Task: estimate the DFT-HSE06 result for Ba$_{6}$ThO$_{8}$ (space group No. 225).
Answer: formation energy -2.8 eV per atom

Q: What does DFT-r2SCAN give for SrNi3Sb2 (space group C2/m)?
A: The formation energy is -0.4 eV per atom.

Task: estimate the G₀W₀@HSE06 with spin-orbit coupling result for BaCaSi (space group No. 62) (start: HSE06).
Answer: theoretical band gap 0.8 eV

Task: estimate the r2SCAN+rVV10 result for ZrSnS$_{3}$(001) surface (space group No. 62).
Answer: ionization energy 5.7 eV

Task: estimate the DFT-r2SCAN result for LuAlSi (space group No. 63).
Answer: elongation of the equilibrium shape 1.09, flatness of the equilibrium shape 1, share of the equilibrium shape on its main form of face 45 %, mean surface energy of the equilibrium shape 1.288 J/m², formation energy of a 5 nm particle -0.429 eV per atom and sphericity of the equilibrium shape 0.93

Task: estimate the DFT-r2SCAN result for Hf$_{3}$TaN (space group No. 221).
Answer: density 13.86 g/cm³, energy above competing phases 82 meV/atom, cohesive energy 7.13 eV/atom and states at Fermi level 0.50 per eV per atom

Q: What does DFT-r2SCAN give for Ca$_{3}$La$_{2}$Pb$_{3}$ (space group No. 193)?
A: The magnetic moment is 0.0 μB per atom.

Task: estimate the DFT-r2SCAN result for Gd$_{3}$Hg$_{5}$(111) surface (space group No. 63) (remark: on (111), with the saddle 0.04 eV below the gas).
Answer: barrier to splitting gaseous NH3 in r2SCAN 0.00 eV